Computed values

Crystal  Symmetry  System  Theory  Remark  Result
N_Se defect in a free-standing 1T-PtSe2 monolayer  -  -  HSE06  a hybrid suits the metal reservoir poorly; not checked against measurements  E^f[D^0] with N2 gas and solid Se as reservoirs 3.64 eV
a-Al2O3 slab with 7.2 surface OH per nm²  -  reaction O-[C4H12NSi]* + MoO2Cl2 → O-MoOCl2(O[C4H12NSi])* at a full inhibitor layer of bis(dimethylamino)dimethylsilane (bound by SiMe2(NMe2)2 + H* → SiC4H12N* + C2H7N; 1.8 per nm²), less one molecule per cell,, 1.11 nm² slab cell, gas phase at 10 Pa  transition-state theory on HSE06-D3(BJ)//r2SCAN+rVV10  not checked against measurements; an unconfirmed saddle; one patch of a glass that a learned potential made; other bonds change too; the slab has a lower form; with estimated vibrations  lg(k/s⁻¹) for the reaction starting from the adsorbed state, 400 °C 3.1
EtCpH* → EtCp* + H* on the Co(0001) surface  -  EtCpH: 1-ethylcyclopentadiene  RPBE//rev-vdW-DF2  -  transition-state energy relative to the gas-phase reactant 0.42 eV
amorphous gallium-zinc oxide (2:1 Ga:Zn)  -  Ga atom (bonded to 4 O; 2.39 Å from the defect) at an O vacancy holding one H (charge -1; as H on metal; the missing O was bonded to 3 Ga; nearest metals Ga at 1.8 Å, Ga at 2.4 Å, Ga at 2.5 Å, Ga at 2.6 Å and Zn at 3.0 Å)  r2SCAN  such values missed their lab check; a learned potential made the glass; metals trap two of the electrons, and in HSE06 such forms are almost never as stable as charge +1; the sign means little, as η is near 1  ⁷¹Ga C_Q 11.3 MHz; EFG asymmetry parameter η 0.97
gaseous SiI(OMe)2  -  name: iododimethoxosilicon  ωB97M-V//ωB97X-D3(BJ)  -  iodine 5p content of the orbital containing the added electron in the relaxed negative ion 34 %; silicon 3p content of the orbital containing the added electron in the relaxed negative ion 28 %; silicon 3s content of the orbital containing the added electron in the relaxed negative ion 23 %; oxygen 2p content of the orbital containing the added electron in the relaxed negative ion 9 %; rms radius of the anion orbital holding the extra electron after geometry relaxation 2.2 angstrom
cubic Y2O3  Ia-3  interstitial Ru  HSE06  -  r_min(Ru–O), charge state q = -2 2.01 angstrom
Si2ON2  Cmc21  interstitial Ar, with the pure elements as reservoirs  r2SCAN with HSE06 band edges  a lower state may be missing; not checked against measurements  defect formation enthalpy with the Fermi energy at midgap 2.44 eV
the reactant complex of the gas-phase ligand exchange Ru(dmpd)2 + Al(CH3)3 → Ru(dmpd)(CH3) + Al(dmpd)(CH3)2  -  singlet; dmpd: 2,4-dimethylpentadienyl  ωB97X-D3(BJ)  -  S − ΣS(free reactants) at 298 K, 1 bar -176.7 J/(mol K); q_Hirshfeld (first reactant fragment) 0.18 e
Si(001)–Si4O5N2 interface  -  O atom (bonded to 2 Si at 1.63 to 1.65 Å with an angle of 121°; 3.4 Å from the defect's centre; 1.8 Å into the Si from the interface) at a Si dangling bond (backed by three Si, a model of the Pb1 centre) (charge 0; spin moment 1 μB; 1.1 Å into the Si from the interface) in a stack  PBEsol ΔSCF on HSE06 geometries  atoms' shifts narrowly missed their lab check; one small model of the interface; includes this model's interface dipole  O 1s binding energy shift due to initial-state effects, relative to the line averaged over the interior of the amorphous Si4O5N2 before the defect is introduced -0.25 eV; O 1s final-state shift, referenced to the mean peak position in the interior of the pristine amorphous Si4O5N2 -1.20 eV
polar orthorhombic (space group No. 29) Hf0.5Zr0.5O2 with La on 6.25% of cation sites, compensating V_O on 1.56% and uncompensated V_O on 1.56% of O sites  -  cell and ions relaxed to zero stress, single Hf15Zr15La2O62 SQS cell  r2SCAN+rVV10  -  ρ 8.105 g cm⁻³
antipolar orthorhombic Pbca Hf0.5Zr0.5O2 with cation fractions of 12.5% gallium and 12.5% niobium  -  cell and ions relaxed to zero stress, single Hf12Zr12Ga4Nb4O64 SQS cell  LDA  not checked against measurements  E − E_Pca2_1 8.0 meV per formula unit
non-crystalline In–Ga–Zn oxide with [In]:[Ga]:[Zn] = 2:1:1  -  O atom (bonded to 1 In and 3 Zn; 3.91 Å from the defect) at an O vacancy (charge 0; the missing O was bonded to 1 In, 1 Ga and 2 Zn; nearest metals In at 1.5 Å, Ga at 1.8 Å, Zn at 1.8 Å, Zn at 2.8 Å and Ga at 3.7 Å)  r2SCAN  not checked against measurements; a learned potential made the glass; with the core hole its sign may differ  ΔEB(O 1s, initial state) with respect to the pristine-film O average 0.13 eV; O 1s binding energy shift without final-state effects, relative to the same atom in the absence of the defect -0.04 eV
SiC  P63mc  4H polytype, in tension along [10-10], other stresses relaxed  PBEsol  -  tensile stress (true) at 1% extension 4.60 GPa; tensile stress (true) at 2.5% extension 11.3 GPa; tensile stress (true) at 5% extension 21.8 GPa; tensile stress (true) at 7.5% extension 31.2 GPa; tensile stress (true) at 10% extension 39.3 GPa; tensile stress (true) at 12.5% extension 46.0 GPa
wurtzite AlN in which Mg replaces 2.08% of the cations and O replaces 2.08% of the anions  -  stress-free, single Al47MgN47O special quasirandom structure, collective polarization reversal through the hexagonal-BN-like intermediate  r2SCAN+rVV10  not checked against measurements  polarisation switching barrier 213.7 meV per formula unit; energy difference between the reversed and initial states at fixed dopant positions 0.0 meV per formula unit
defect-free freestanding 1H-WSe2 monolayer with one He atom on it  -  -  rev-vdW-DF2 on r2SCAN+rVV10 geometries  r2SCAN+rVV10 missed its lab check on the few such cases measured; the top may be in a higher spin state; partly strain, at r2SCAN+rVV10's lattice constant  ETS − E_sheet − E_gas for permeation 4.93 eV; permeation barrier height E(TS) − E(physisorbed) 4.96 eV; ΔE‡ (in-pore well → highest point of the path through) 0.13 eV
gaseous Ga2(NEt2)2(tBu)2Cl2  -  from the crystal with space group P-1, 1 formula unit per primitive cell  rev-vdW-DF2  -  electric dipole moment 0.00 D; smallest harmonic vibrational wavenumber ν̃_min 9 1/cm; mean Ga–Cl bond distance 2.232 angstrom; mean Ga–C bond distance 2.008 angstrom; mean Ga–N bond distance 2.043 angstrom
non-crystalline In–Ga–Zn oxide with [In]:[Ga]:[Zn] = 1:3:2  -  Zn atom (bonded to 4 O; 3.89 Å from the defect) at an O vacancy (charge 0; the missing O was bonded to 2 Ga and 1 Zn; nearest metals Ga at 1.6 Å, Ga at 1.7 Å, Zn at 1.8 Å, Ga at 3.7 Å and Zn at 3.9 Å)  r2SCAN  not checked against measurements; a learned potential made the glass; with the core hole its sign may differ  ΔEB(Zn 1s, initial state) with respect to the pristine-film Zn average -0.07 eV; Zn 1s binding energy shift without final-state effects, relative to the same atom in the absence of the defect -0.03 eV
gas-phase reaction HfCpCl3 + B(OH)(OSiH3)2 → Hf(OB(OSiH3)2)Cl3 + CpH  -  second reactant: a molecular model of boron's hydroxyl; surface modeled: silica  transition-state theory with Eckart tunneling on ωB97M-V//ωB97X-D3(BJ)  not checked against measurements; another of the model's groups binds in the highest saddle, which may lie too low; part of the path wasn't followed, so the barrier may be higher  log10(k∞/k_coll) at 100 °C -17.3; log10(k∞/k_coll) at 200 °C -15.3; log10(k∞/k_coll) at 300 °C -13.9; log10(k∞/k_coll) at 400 °C -12.9
3-atom Pt cluster on the bare ZrN(100) surface  -  adsorption only, no surface reaction  r2SCAN+rVV10  this method missed its lab check; the program warned about an electronic state  energy of the heaped or upright form less the flat-lying form 0.44 eV
non-crystalline In–Ga–Zn oxide with [In]:[Ga]:[Zn] = 10:1:1  -  O atom (bonded to 2 In and 2 Zn; 3.74 Å from the defect) at an O vacancy holding one H (charge +1; as H on metal; the missing O was bonded to 2 In, 1 Ga and 1 Zn; nearest metals In at 2.1 Å, Zn at 2.2 Å, In at 2.2 Å, Ga at 2.4 Å and In at 3.6 Å)  r2SCAN  such values missed their lab check; a learned potential made the glass  C_Q (e²qQ/h) of ¹⁷O 2.82 MHz; EFG asymmetry parameter η 0.57
gaseous HfF2(NH3)  -  name: amminedifluorohafnium  r2SCAN-D4//ωB97X-D3(BJ)  not checked against measurements  vertical detachment energy of the anion (weakly bound fragments) 1.36 eV
polar orthorhombic ZrO2 (space group Pca2_1) with 6.25% of the cations replaced by Sc and 3.12% by Mo  -  cell and ions relaxed to zero stress, single Zr29Sc2MoO64 SQS cell  HSE06  not checked against measurements  calculated band gap (counting any defect levels) 3.50 eV
bare a-InGaZnO4  -  surface In atom (bonded to 3 O; 0.9 Å below the adsorbate-free surface's top heavy atom) beside reacted AlMe2Cl (split into CH3AlCl (on O) and CH3 (on O)), adsorption density 0.86 nm⁻²  r2SCAN on r2SCAN+rVV10 geometries  one small patch, and a learned potential made the glass; other products may be lower  ground-state Bader charge of In 1.26 e; atoms-in-molecules (AIM) charge on In with the core vacancy present and its charge counted 1.58 e
thermal ALD of Al3Ta on Al-terminated Al3Ta(110) from Ta(N(CH3)2)5, then AlCl3, then H2  -  doses: 10 Pa for 2 s then 100 Pa for 10 s then 100 Pa for 10 s, with 5 s purges  a mean-field microkinetic model on optB88-vdW//rev-vdW-DF2 (worse than guessing on published processes)  this model missed its lab check; the model has no sink for the precursor's carbon, so any that stays limits growth; saturation is unsure, as dense layers rebuild the surface; no growth of Al3Ta, with solid TaC favoured; that may be false, as this functional puts deposition too far uphill; not yet steady  net number of Al atoms deposited per unit area per cycle at 400 °C -0.019 atoms/nm²; net number of Ta atoms deposited per unit area per cycle at 400 °C -0.0064 atoms/nm²
pair of neutral Se and Kr atoms in vacuum  -  lowest potential curve found, separated-atom asymptote set to zero  scalar-relativistic LDA  not checked against measurements  potential energy of interaction with the atoms 0.3 Å apart 7879.1 eV; potential energy of interaction with the atoms 0.35 Å apart 5304.6 eV; potential energy of interaction with the atoms 0.4 Å apart 3699.5 eV; potential energy of interaction with the atoms 0.45 Å apart 2635.3 eV; potential energy of interaction with the atoms 0.5 Å apart 1940.5 eV; potential energy of interaction with the atoms 0.6 Å apart 1092.6 eV
C at the asymmetric 35.4° grain boundary (1 -4 1)/(-11 -4 5) (Σ27) in L12 Al3Sc  -  most stable arrangement found, 1.88 solute atoms per nm²  r2SCAN  not checked against measurements  ⟨E_seg⟩ per solute atom (from its most stable bulk Al3Sc site, negative if bound) -1.02 eV
first intermediate in the aqueous cleavage of the Ge-H bond of Ge(GeH3)2(OH)-H (a cluster model of germanium) by OH⁻  -  3 further explicit waters, etchant at 1 mol/L, associative path; at this point: adduct  ωB97M-V/SMD//B3LYP-D4  -  Ge-H Wiberg bond order (bond to the leaving group) 0.93; central Ge atomic charge (IAO) 0.58 e; IAO-derived partial atomic charge on the H being displaced -0.11 e
layered hexagonal (held flat) AlN with Mg on 12.5% of the cation sites and Sn on 12.5% of the cation sites  -  stress-free, one quasi-random Al36Mg6Sn6N48 cell  r2SCAN+rVV10  not checked against measurements  cell parameter a 3.366 angstrom; cell parameter c 4.289 angstrom
a 3-layer stack of BN in Ab Ba Ab stacking  -  sites lettered from the bottom, anions in capitals  rev-vdW-DF2  not checked against measurements  lattice constant (fixed at the monolayer value) 2.509 angstrom; interlayer binding energy per interface 20.69 meV Å⁻²; electrostatic potential difference (vacuum above minus vacuum below) 0.0 mV; 2D sheet polarization normal to the plane (positive toward the top) 0.000 pC/m
reaction VCl2(g) + e⁻ → VCl(g) + Cl⁻(g)  -  -  ωB97M-V//ωB97X-D3(BJ)  not checked against measurements  thermodynamic energy threshold E_thr at 0 K 1.15 eV
self-trapped holes (a peroxide at charge +2) in amorphous In-Ga-Zn oxide (In:Ga:Zn = 2:3:1)  -  on atoms within a few Å of an O site at the top of the valence band, originally bonded to Zn at 1.92 Å, Zn at 1.94 Å, In at 2.02 Å  DD-PBE0  a learned potential made the glass; not checked against measurements, and a related check on crystals missed; a single hole may be bound too weakly; one site in one model  correlation energy U -0.37 eV
pristine TiN(100)  -  butylsilane adsorbed, A = 1.16 nm² per cell  RPBE//r2SCAN+rVV10  not checked against measurements  adsorption energy of the intact molecule, negative when bound 0.53 eV